Calculated properties

Compound	Space group	Theory	Result
Ba2PbSnO6	P4/mmm	MACE-MPA-0 (machine-learned potential)	bulk modulus 117 GPa
K3GaP2	C2/c	GGA-PBE	a-axis length 13.67 angstrom; b 8.744 angstrom; unit cell dimension c 7.881 angstrom; mass per unit volume 1.825 g/cm^3; average nearest-neighbor distance ⟨d_NN⟩ 2.744 angstrom; conventional unit cell angle β 105.8 °